Simulation summary

Q: What does r²SCAN with HSE06 band edges give for chromium in an interstitial position (Crᵢ) in diamond cubic Si in Fd-3m, #227 (remark: a lower state may be missing; unreliable, as a larger cell changes the relaxation energy greatly)?
A: The lattice relaxation energy for hole capture by the 0 charge state is 0.07 eV.

Q: What does DD-r²SCAN give for the phosphorus-tin pair (P_Si–Sn_Si) in alpha-quartz SiO₂ (in its lowest form at each charge) (remark: not checked against measurements)?
A: The P_min (q = +1, EF at VBM), lowest principal value of the elastic dipole tensor Pij (P > 0 for expansion) is -4.3 eV, the intermediate principal value of the elastic dipole tensor (positive = expansive) for charge state +1, Fermi level at the VBM is 2.0 eV and the maximum principal elastic dipole, charge +1, EF − E_VBM = 0 (positive for expansion) is 4.0 eV.

Task: estimate the LAK on r²SCAN geometries result for a Ga atom (bonded to 4 O at 1.82 to 1.88 Å) (the higher in coupling of 2 such) in amorphous In-Ga-Zn oxide (In:Ga:Zn = 1:2:1) (defect-free, quenched sample 7) (remark: such values missed their lab check; a learned potential made the glass).
Answer: ⁷¹Ga QCC (C_Q) 18.3 MHz

Q: What does DD-RSH-CAM give for a rhenium-on-hafnium substitution (Re_Hf) in ordered Hf₀.₅Zr₀.₅O₂ in Cmmm, #65?
A: The shortest Re–O bond length, q = 0 is 2.04 Å, the off-center displacement of Re (charge state 0) is 0.00 Å, the shortest Re–O bond length, q = -1 is 2.06 Å, the off-center displacement of Re (charge state -1) is 0.00 Å, the shortest Re–O bond length, q = -2 is 2.14 Å and the off-center displacement of Re (charge state -2) is 0.06 Å.

Q: What does RPBE//rev-vdW-DF2 give for H loss from adsorbed HCOOH to give HCOO* and H* on Rh(211) after preadsorption of 1.7 C5H5 per nm² (1.78 nm² cell) (remark: not checked against measurements; the search may have missed a lower arrangement of the layer)?
A: The reaction energy for separately adsorbed reactants and products is -1.00 eV.

Task: estimate the CCSD(T)//ωB97X-D3(BJ) result for the gas-phase dissociative electron attachment e⁻ + GeH2(NMe2)2 → GeH(NMe2)2⁻ + H (remark: not checked against measurements).
Answer: thermodynamic threshold (T = 0 K) 1.79 eV

Task: estimate the r²SCAN ΔSCF result for a Ga atom (neighbours O at 1.86, 1.93, 2.05 and 2.11 Å; H at 1.56 Å; nearest metal Ga at 3.02 Å; 1.56 Å from the defect) at an O vacancy holding one H (charge -1; as H on metal; the missing O was bonded to 1 In and 2 Ga; nearest metals Ga at 1.6 Å, In at 1.7 Å, Ga at 2.1 Å, Ga at 3.2 Å and Ga at 3.8 Å) in amorphous In-Ga-O with In:Ga = 1:2 (remark: not checked against measurements; a learned potential made the glass; metals trap two of the electrons, and in HSE06 such forms are almost never as stable as charge +1; without the cell's charged background, about 0.2 eV higher per unit of positive charge).
Answer: Ga 2p chemical shift in binding energy, referenced to the average of all Ga sites in the defect-free film -0.48 eV

Task: estimate the r²SCAN ΔSCF result for an In atom (with a share of the trapped electrons; neighbours O at 2.07, 2.11 and 2.19 Å; nearest metal In at 2.75 Å; 4.09 Å from the defect) at interstitial H (charge -1; as a hydroxyl; nearest metals Zn at 2.5 Å, In at 2.6 Å, Zn at 2.9 Å, In at 2.9 Å and Zn at 3.4 Å) in a-In–Ga–Zn–O with cation ratio In:Ga:Zn = 1:1:4 (remark: not checked against measurements; a learned potential made the glass; metals trap two of the electrons, and in HSE06 such forms are almost never as stable as charge +1; includes a lasting rearrangement of the glass; without the cell's charged background, about 0.2 eV higher per unit of positive charge).
Answer: In 3d chemical shift in binding energy, referenced to the average of all In sites in the defect-free film -0.09 eV

Q: What does HSE06 ΔSCF on r²SCAN+rVV10 geometries give for an O atom (bonded to C and Al, and to Hf of the surface) of intact adsorbed AlMe2(OiPr) on fluorinated monoclinic HfO2(-111), with 18.3 F per nm² (coverage 0.76 per nm²) (remark: its lab check passed, but had no case like this; the surface is metastable, as it has a lower form; a bond of the surface opens)?
A: The EB(O 1s) (adsorbate-free surface E_vac = 0, calibrated to one experimental line) is 539.32 eV and the O 1s BE shift from the substrate signal is 1.37 eV.

Task: estimate the r²SCAN+rVV10 result for the reaction In-O + H2 → In-H + H-O of one molecule with one In-O bond in In₂O₃ (amorphous) (at one 2.13 Å bond picked for a low transition state, with the attacked In bonded to 5 O, and the leaving O to 4 In at angles of 102°, 112° and 141° to the bond, at the transition state) (remark: a learned potential made the glass; other bonds change too; reducing the cations instead may be far more favourable).
Answer: QTAIM charge of the attacked In center 1.88 e, net Bader charge on the departing O -1.22 e, AIM charge on the attacking hydrogen atom from the reactant molecule -0.11 e and transferred-H Bader charge 0.10 e

Q: What does LAK on r²SCAN geometries give for a Ga atom (bonded to 4 O; 2.25 Å from the defect) at interstitial H (charge -1; as a hydroxyl; nearest metals Ga at 2.2 Å, Zn at 2.3 Å, In at 2.4 Å, In at 3.0 Å and In at 3.0 Å) in a-In–Ga–Zn–O with cation ratio In:Ga:Zn = 2:1:1 (remark: such values missed their lab check; a learned potential made the glass; it may ionize in a larger cell; metals trap two of the electrons, and in HSE06 such forms are almost never as stable as charge +1)?
A: The ⁷¹Ga QCC (C_Q) is 27.5 MHz.

Task: estimate the DD-RSH-CAM result for Ba on Ge's site in α-GeSe in Pnma.
Answer: shortest Ba–Se bond length, q = 0 3.11 Å and off-center displacement of Ba (charge state 0) 0.56 Å

Q: What does rev-vdW-DF2 give for SiH3N(CH3)2 adsorbed on Si-terminated CoSi2(111) precovered with 0.7 iPr-dad per nm² (1.49 nm² cell, iPr-dad: 1,4-diisopropyl-1,4-diazabutadiene) (remark: it may split as it lands)?
A: The nearest surface Si distance from adsorbate N is 2.09 Å, the intra-adsorbate C–N bond length is 1.49 Å, the intra-adsorbate N–Si bond length is 1.82 Å and the d_max(Si-H) within the adsorbate is 1.50 Å.

Task: estimate the r2SCAN result for Pd at the Cu(111)/Ti(0001) coincidence interface (most stable site, one solute atom per 0.66 nm², matched at 4:3 surface cells, rotated by 30°, Ti strained by -0.6% and -0.6%) (remark: an idealized interface, with no sites tried inside the Ti).
Answer: d_min(Pd-Ti) at the Pd solute 2.42 Å, d_min(Pd-Cu) at the Pd solute 2.49 Å, Hirshfeld magnetic moment of the Pd solute 0.00 Bohr magnetons and site volume of the Pd solute from Voronoi tessellation 13.2 Å³

Task: estimate the r²SCAN+rVV10 result for XeF₂ on clean hexagonal La₂O₃(0001) (coverage 0.83 per nm², intact) (remark: at best metastable, as a reacted form is lower in r2SCAN+rVV10).
Answer: Bader net charge on the adsorbed molecule or its fragments -0.04 e and adsorbate-induced shift of the vacuum level -0.06 eV

Q: What does ωB97M-V/SMD//B3LYP-D4 give for the second intermediate in the aqueous cleavage of the Si-O bond of Si(OSiH3)3-OH (a cluster model of SiO2) by water (helped by ethylenediamine) (3 further explicit waters, etchant at 1 mol/L, associative path; at this point: adduct)?
A: The WBI(Si–O_leaving) is 0.68, the partial charge on the central Si from IAO population analysis is 1.84 e and the IAO charge on the leaving O is -0.87 e.